Calculated properties

Q: What does hybrid DFT (HSE06) give for the CoFe3(100) surface (space group P4/nmm, no. 129) (8.4 Å film)?
A: The net magnetization is 2.73 μB per atom.